Calculated properties

When V_Ga decorated with H near the a-HfO2/a-InGaZnO4 interface (depth in a-InGaZnO4 = 1.0 Å, relative to interface 1) is calculated with DFT-r2SCAN (remark: one site in one model; includes a wider rearrangement of the stack; an unsure charge correction; a broken-symmetry spin state; not checked against measurements), the H dissociation energy to interstitial H 5.8 Å into a-InGaZnO4, EF at the VBM of a-InGaZnO4 is -0.12 eV.